First-principles data

DFT-r2SCAN run on CuYS2 in P-4m2 finished: electron effective mass m* = 0.32 m0
AM05 run on ZnN6 in C2, monoclinic, -3% biaxial strain parallel to (001) (remark: doubtful) finished: electron effective mass m* = 1.50 m0
rVV10 run on C12H12S4 in P21/c, monoclinic, under an applied pressure of 4 GPa finished: electron effective mass m* = 5.84 m0
DFT-PBEsol run on Ba2Sc2O5 in P4/mmm, tetragonal, under an applied pressure of 6 GPa finished: electron effective mass m* = 0.68 m0
rev-vdW-DF2 run on ZnSn2O3 in P4mm, tetragonal finished: electron effective mass m* = 0.92 m0
rev-vdW-DF2 run on Al4S4BrClI2 in P1, triclinic finished: electron effective mass m* = 0.53 m0
GLLB-SC run on HgTl2PbBr4 in C2/m, monoclinic, -1% biaxial strain parallel to (100) finished: electron effective mass m* = 0.38 m0
DFT-PBEsol run on Hg2SiS4 in I-42m, tetragonal finished: electron effective mass m* = 0.19 m0
HLE17 run on Ba3ZnP2O in P4/mmm, tetragonal, under an applied pressure of 4.5 GPa (remark: doubtful) finished: electron effective mass m* = 0.75 m0
DFT-PBEsol run on rock-salt ZnO, uniaxial [111] strain of -1% finished: electron effective mass m* = 0.19 m0 [experiment: unstrained ZnO (hexagonal, P63mc): electron mass = 0.27 m_e (300 K)]
non-SCC DFTB+LJ (tight binding) run on C8H4N2 in P21/c, monoclinic, under an applied pressure of 3 GPa finished: electron effective mass m* = 4.86 m0
DFT-PBEsol run on Ba2Sr2Se3Te in Pmmm, orthorhombic, +1% biaxial strain parallel to (001) (remark: doubtful) finished: electron effective mass m* = 0.36 m0